Computed values

We ran LAK on r2SCAN geometries on a Zn atom (bonded to 4 O; to 5 O without the defect; 3.88 Å from the defect) at an O vacancy (charge +2; the missing O was bonded to 1 In, 1 Ga and 1 Zn; nearest metals In at 2.2 Å, Ga at 2.4 Å, Zn at 2.7 Å, Zn at 2.8 Å and In at 3.2 Å) in amorphous-phase InGaZnO4 (remark: such values missed their lab check; a learned potential made the glass) and found that its zinc-67 quadrupolar coupling C_Q is 32.1 MHz.